First-principles data

## Nb2TiPtS8 (space group P3m1), Hf substituting for Nb (site 2 of 2), 1 in 8
vdW-DF results
electronic DOS in a window of about ±0.4 eV centered on the Fermi energy: 0.370 states/eV per atom

## Nb7Ta5 (space group Cmmm)
r²SCAN-L results
electronic DOS in a window of about ±0.4 eV centered on the Fermi energy: 1.403 states/eV per atom

## Ni4PdPt (space group F-43m), neutral interstitial H atom, 24-atom cell
r²SCAN+rVV10 results
electronic DOS in a window of about ±0.4 eV centered on the Fermi energy: 1.274 states/eV per atom
spin polarization ratio near the Fermi energy: -71.98 %
total magnetic moment per cell: 12.46 μB
max. atomic spin moment m_s: 0.780 μB

## Zn7NiY2 (space group P-4m2), neutral antisite Ni on the Zn sublattice (site 1 of 5), 30-atom cell
optB86b-vdW results
electronic DOS in a window of about ±0.4 eV centered on the Fermi energy: 0.608 states/eV per atom

## WTi4Hf (space group Cmmm)
DFT-PBEsol results
electronic DOS in a window of about ±0.4 eV centered on the Fermi energy: 1.437 states/eV per atom
mixing enthalpy with respect to Cmmm Ti5W and Cmmm Hf5W: 6.254 meV atom⁻¹

## Al5Se8 (space group F-43m)
DFT-HSE06 results
electronic DOS in a window of about ±0.4 eV centered on the Fermi energy: 0.396 states/eV per atom

## La6SnBi (space group P4/mmm), neutral Sn-on-Bi antisite, 32-atom cell
DFT-HSE06 results
electronic DOS in a window of about ±0.4 eV centered on the Fermi energy: 1.031 states/eV per atom

## AlPt2Mg (space group I4/mmm), neutral Pt vacancy, 32-atom cell
optB88-vdW results
electronic DOS in a window of about ±0.4 eV centered on the Fermi energy: 0.312 states/eV per atom

## permingeatite (Cu3SbSe4), Bi substituting for Cu (site 2 of 2), 1 in 24
WC results
electronic DOS in a window of about ±0.4 eV centered on the Fermi energy: 0.396 states/eV per atom

## Sn3GaZn4Sr2 (space group P-4m2), Bi substituting for Sn (4-fold site), 1 in 12
r²SCAN+D3(BJ)-ATM results
electronic DOS in a window of about ±0.4 eV centered on the Fermi energy: 0.231 states/eV per atom

## ZrHfCN (space group P3m1)
DFT-HSE06 results
electronic DOS in a window of about ±0.4 eV centered on the Fermi energy: 0.203 states/eV per atom

## CuY2Mg2 (space group C2/c), neutral Y vacancy, 30-atom cell
HISS results
electronic DOS in a window of about ±0.4 eV centered on the Fermi energy: 0.607 states/eV per atom

## Zn2AgMg5 (space group Fmmm), neutral Ag vacancy, 32-atom cell
DFT-HSE06 results
electronic DOS in a window of about ±0.4 eV centered on the Fermi energy: 0.288 states/eV per atom

## W3TaS6Se2 (space group Pmm2), Br substituting for Se, 1 in 4
HSE06+D3(BJ) results
electronic DOS in a window of about ±0.4 eV centered on the Fermi energy: 0.116 states/eV per atom

## HfPdIn2 (space group P4/mmm), Ge substituting for In, 1 in 16
DFT-PBEsol results
electronic DOS in a window of about ±0.4 eV centered on the Fermi energy: 0.404 states/eV per atom

## RuTlOCl4, sheet
DFT-r2SCAN results
electronic DOS in a window of about ±0.4 eV centered on the Fermi energy: 0.429 states/eV per atom

## CoNi2Cu3Al6 (space group Cmmm), Cd substituting for Al (8-fold site), 4.17% Cd
DFT-PBEsol results
electronic DOS in a window of about ±0.4 eV centered on the Fermi energy: 0.329 states/eV per atom
spin polarization ratio near the Fermi energy: -1.40 %
total magnetic moment per cell: 0.567 μB
max. atomic spin moment m_s: 0.149 μB

## BiIn (space group P4/nmm), Si substituting for Bi, 6.25% Si
DFT-PBEsol results
electronic DOS in a window of about ±0.4 eV centered on the Fermi energy: 0.377 states/eV per atom

## MoZr2Ti2C5 (space group R3m), neutral antisite Zr on the Mo sublattice, 40-atom cell
HISS results
electronic DOS in a window of about ±0.4 eV centered on the Fermi energy: 0.158 states/eV per atom

## Sn2Ge5C (space group P1)
DFT (LDA) results
electronic DOS in a window of about ±0.4 eV centered on the Fermi energy: 0.076 states/eV per atom

## Zr3Ge2 (space group P4/mbm), neutral Ge vacancy, 30-atom cell
DFT (LDA) results
electronic DOS in a window of about ±0.4 eV centered on the Fermi energy: 0.825 states/eV per atom

## PdSe2 (space group Pa-3), Sn substituting for Pd, 1 in 8
DFT-HSE06 results
electronic DOS in a window of about ±0.4 eV centered on the Fermi energy: 0.456 states/eV per atom

## AlTiSr2O6 (space group Fm-3m)
DFT-HSE06 results
electronic DOS in a window of about ±0.4 eV centered on the Fermi energy: 0.353 states/eV per atom

## NiPt2Fe (space group P4/mmm), Sn substituting for Ni, 1 in 8
DFT-PBEsol results
electronic DOS in a window of about ±0.4 eV centered on the Fermi energy: 0.988 states/eV per atom
spin polarization ratio near the Fermi energy: -56.75 %
max. atomic spin moment m_s: 3.105 μB